DFT results

PBEsol predicts that Na3HoCl6 in P21/c, no. 14 has a maximum local spin moment of 3.834 Bohr magnetons.

HISS predicts that the (010) surface of CuMnBiSe3 in P21/m (7.8 Å film) (remark: not the ground state) has a maximum local spin moment of 4.568 Bohr magnetons.

r2SCAN predicts that the Ir_Ag defect in monoclinic silver carbonate (doped with 12.5% iridium) (remark: doubtful) has a maximum local spin moment of 1.059 Bohr magnetons.

HSE12s predicts that VGe2O6 (001) in C2/c, no. 15 (d_slab = 5.2 Å) has a maximum local spin moment of 0.170 Bohr magnetons.

r2SCAN gives Cs2MnSe2 in Ibam, no. 72 (remark: not the ground state) a maximum local spin moment of 4.450 Bohr magnetons.

r2SCAN predicts that rubidium nickel tribromide in P63/mmc, no. 194 (remark: not the ground state) has a maximum local spin moment of 1.545 Bohr magnetons.

r2SCAN predicts that the O_i^0 defect in Engel's salt (KMgH9C2O10) (periodic cell with 46 atoms) (remark: doubtful: differences from other cells or methods may come from unequal k-meshes, smearings or other settings) has a maximum local spin moment of 1.410 Bohr magnetons.

HISS predicts that double perovskite Ca2ScOsO6 (010) (d_slab = 5.6 Å) (remark: not the ground state) has a maximum local spin moment of 1.532 Bohr magnetons.

r²SCAN+rVV10 gives orthorhombic Ca3Mn2O7 in Cmc21, no. 36 (remark: not the ground state) a maximum local spin moment of 2.583 Bohr magnetons.

r2SCAN predicts that Fr2NaFeCl6 in Fm-3m, no. 225 has a maximum local spin moment of 4.072 Bohr magnetons.

HSE06 predicts that the (10-10) surface of BaCoO2 in P3121 (6.6 Å film) has a maximum local spin moment of 2.551 Bohr magnetons.

HSEsol gives barium cobaltite (100) in Cmcm, no. 63 (d_slab = 11.4 Å) a maximum local spin moment of 2.159 Bohr magnetons.